When ordered ZnS$_{0.5}$Se$_{0.5}$ (P3m1) is calculated with PET-OMat-S+D3(BJ) (machine-learned potential), the volume is 21 Å³ per atom. When NbSbO$_5$ (Cc) ((001) biaxial strain, ε$_∥$ = -2.4%, ε$_⊥$ = 0) is calculated with TPSS, the calculated energy gap is 2.6 eV.